Calculated properties

With DFT-PBEsol, we obtain for Y2ScBiS6 (space group No. 12) a formation energy per atom of -1.64 eV per atom.
With PBEsol+DMFT, we obtain for KNa2VSe4 (space group I-42m) a max. long-lived d moment (PM state) of 0.066 μB and a largest instantaneous d-shell magnetic moment of 1.711 μB.
Calculations on Hf2Ni6B (space group No. 225) with DFT (LDA) yield an electronic density of states near the Fermi level (within about 0.2 eV) of 0.720 states/eV per atom.
Calculations on NiMoF6 (space group No. 148) (+1.2% strain applied along the [0001] axis) with DFT-HSE06 yield a net magnetization of 0.00 Bohr magnetons per atom.
With DFT-HSE06, we obtain for SiSb4Se7 (space group P-3m1) (on the lattice of SiBi4Se7) (remark: doubtful) a theoretical lowest direct bandgap of 0.535 eV.
With DFT-HSE06, we obtain for La3AuN3 (space group P4/mmm) an electronic density of states near the Fermi level (within about 0.2 eV) of 0.222 states/eV per atom.
With r2SCAN+D3(BJ), we obtain for NaTaI6 (space group No. 12) ((010) plane strained biaxially by -2%) a strain energy E_s of 3.535 meV per atom and an average in-plane stress (σ_xx + σ_yy)/2 (tensile > 0) of -0.753 GPa.
Calculations on TaW2SnS8 (space group No. 156) (+1% strain applied along the [11-20] axis) with rev-vdW-DF2 yield an electronic density of states near the Fermi level (within about 0.4 eV) of 0.231 states/eV per atom, a strain energy E_s of 0.970 meV per atom and a uniaxial tensile stress (negative in compression) of 1.692 GPa.